Compound; System; Functional; Remark; Result
Mo at the Σ11 (113)[1-10] symmetric tilt grain boundary in fcc Cu; one solute atom per 0.85 nm²; DFT-PBEsol; only its sign in r2SCAN was checked against measurements; Rice-Wang change in the work of separation per solute atom (negative if embrittling) (solute left where the cleavage finds it) 1.16 eV
Al at the [1-10] Σ11 (113) symmetric tilt grain boundary in bcc Mo; 0.99 nm² per solute atom; DFT-PBEsol; only its sign in r2SCAN was checked against measurements; Rice-Wang change in the work of separation per solute atom (negative if embrittling) (solute at its most stable site on either fracture surface) -0.71 eV